β-Si3N4 in P63/m, P on Si's site next to a vacancy of N, charge +1, spin 1/2, on the N site with 3 Si at a mean 1.74 Å, about C1 symmetry; r2SCAN on HSE06 geometries (remark: this charge is never the stable one); N↑ − N↓ summed over all N atoms 0.34 electrons; N↑ − N↓ summed over all P atoms 0.28 electrons; N↑ − N↓ summed over all Si atoms 0.38 electrons
sinoite (Si2N2O), nitrogen on the oxygen site complexed with an oxygen vacancy, q = 0, S = 1/2, approximate Cs symmetry; PBEsol on HSE06 geometries; N↑ − N↓ summed over all N atoms 0.96 electrons; N↑ − N↓ summed over all O atoms 0.02 electrons; N↑ − N↓ summed over all Si atoms 0.01 electrons